Calculated properties

MgHf6N3S6 (P-31m), (2-1-12) slab by r²SCAN → workfunction 3.81 eV